Calculated properties

Cu2ZnSnSe2Te2 [Fmm2, orthorhombic], Cd at the Cu position (Cd_Cu), 1 in 8 / r2SCAN / density of states N(E) averaged over approximately EF ± 0.4 eV 0.189 states/eV per atom
Mg4Ag3Ge [R-3m], (11-20) surface, 11.6 Å film / LDA / density of states N(E) averaged over approximately EF ± 0.2 eV 0.355 states/eV per atom
Nb3Mo5CN7 [Pm, monoclinic] / HISS / density of states N(E) averaged over approximately EF ± 0.4 eV 0.209 states/eV per atom
Cs2PtH4 [P42/mnm, tetragonal], neutral Cs-site vacancy (V_Cs), 28-atom cell, from the pure elements / PBEsol / E_f 3.85 eV
In5NP4 [I-4, tetragonal], neutral N antisite on the P site (N_P), 30-atom cell, from the pure elements / r2SCAN / E_f 1.34 eV
RuRhCo [P3m1, trigonal] / PBEsol / density of states N(E) averaged over approximately EF ± 0.4 eV 1.292 states/eV per atom / electron spin polarization in an energy window around EF -8.18 % / maximum local spin moment 1.433 μ_B
KCdCO3F [P-6c2, hexagonal], N at the O position (N_O), 1 in 18 / r2SCAN+rVV10 / substitution energy 4.42 eV
(0 1 0)-oriented ScSeS surface [P-1, triclinic], 9.6 Å film / HISS / E_vac − E_CBM 3.68 eV
Al5PSb3As [Cm, monoclinic] / HSE06@PBE / calculated energy gap 1.39 eV
Ba2MgH6 [P-3m1, trigonal] / PBEsol / V/N 13.6 Å³/atom
Y2RuNi3Si4 [P-4m2, tetragonal], Mn at the Ni position (Mn_Ni) (4-fold site), 1 in 12 / r2SCAN / unit cell dimension a 3.954 Å / lattice constant c 9.673 Å / doped-site bond distance d_avg, averaged over the 4 nearest neighbours 2.431 Å / lattice volume change on a per-atom basis 0.668 %
Sr3ZnPtO6 [R-3c, rhombohedral], Sb at the Pt position (Sb_Pt), 1 in 4 / PBEsol / substitution energy -0.56 eV
Sc4TeS3Se [P-1, triclinic] / MACE-MPA-0 (machine-learned potential) / arithmetic mean of the Voigt and Reuss shear moduli 39.54 GPa / Hill Young's modulus EH 97.06 GPa / highest zone-center phonon frequency of the computed cell 290.2 cm⁻¹ / mixing enthalpy with respect to C2/m Sc4Te4Se and C2/m Sc4S4Se 11.19 meV/atom / Poisson's ratio from the Hill-averaged bulk and shear moduli 0.227 / longitudinal sound speed in the polycrystalline material 5.211 km s⁻¹
α-Fe, substitutional Ge atom (Ge_Fe), 1 in 32 / MACE-MPA-0 (machine-learned potential) / substitution energy -0.52 eV
CoNi2InSb [P-6m2, hexagonal], neutral Ni antisite on the Sb site (Ni_Sb), 30-atom cell, from the pure elements / PET-OMat-S (machine-learned potential) / E_f 1.73 eV
Ba2Au3Zn4Ge [P-4m2, tetragonal] / r2SCAN / density of states N(E) averaged over approximately EF ± 0.4 eV 0.439 states/eV per atom
B8P2As2BiSb3 [Pm, monoclinic] / PET-OMAD-S (machine-learned potential) / bulk modulus K 118 GPa
Rb5NaO2Te [P4/mmm, tetragonal], neutral Te-site vacancy (V_Te), 36-atom cell, from the pure elements / r2SCAN / E_f 3.90 eV
Cu7In6 [R-3m], (10-11) surface, 8.9 Å film / HSE06 / calculated energy gap 0.00 eV
(10-10)-oriented K2Mg2Si2O7 surface [P-31m, trigonal], 4.4 Å film / HSE06 / ionisation energy 5.07 eV
(0 1 0)-oriented Ga2Si2O7 surface [P21/c, monoclinic], 14.1 Å film / r2SCAN / γ_surf 1.22 J/m^2
VTe4 [P4/nbm, tetragonal] / r2SCAN+D3(BJ) / V/N 28.1 Å³/atom
Tc2P3 [C2/m] / r2SCAN / shortest nearest-neighbor distance 2.236 Å
(1 0 0)-oriented Zr2Co2Sn surface [Cmmm, orthorhombic], 7.8 Å film / PET-OMat-S (machine-learned potential) / γ_surf 1.58 J/m^2